Simulation summary

compound  space group  theory  remark  formation energy [eV per atom]
1T-TiSe$_{2}$  -  LDA  doubtful: it includes the strain energy of another functional's geometry  -1.18
WGe2  I4/mmm  r²SCAN  doubtful: it includes the strain energy of another functional's geometry  0.11